Computed values

At the harmonic transition-state theory on r²SCAN+rVV10//rev-vdW-DF2 level, the reaction Ru(C2H5)* → Ru(CH3CH)* + H* on Ru(0001) (remark: the same calculation in rev-vdW-DF2 missed its lab check on barriers) shows a log10(k1/s⁻¹), forward step, T = 200 °C of 9.5, a log10(k1/s⁻¹), forward step, T = 300 °C of 10.0, a log10(k1/s⁻¹), forward step, T = 400 °C of 10.4 and a log₁₀(k_−1/s⁻¹), reverse step, per site with θ = 1 for each reacting adsorbate, T = 300 °C of 7.4.